Crystal, Symmetry, Case, Theory, Remark, Result
Mo4As3S8, P-3, -, HSE06, -, theoretical band-gap energy 1.13 eV
Ga3AsS3, Pmn21, -, r2SCAN+rVV10, -, E_f -0.68 eV/atom
ScTi5N6, C2/m, -, r2SCAN, -, bulk modulus K 281 GPa
La22YThOTe46, P1, (001) surface, r2SCAN, "on the OTe11 side of (001), with the saddle 0.76 eV below the gas", "Ea(NH3(g) dissociative adsorption, r2SCAN) 0.00 eV"